DFT results

Crystal & Symmetry & Functional & Splitting of the top two valence bands [eV] \\
\hline
C6H14O & C2/m & r2SCAN+rVV10 & 0.15 \\